Simulation summary

vdW-DF-C09 run on hexagonal CuZn2Ge (copper zinc germanide) (space group P6_3/mmc) (remark: doubtful: it includes the strain energy of another functional's geometry) finished: E_form = 0.12 eV atom⁻¹
MACE-MPA-0+D3(BJ) (machine-learned potential) run on spinel magnesium indium selenide finished: E_form = -0.74 eV atom⁻¹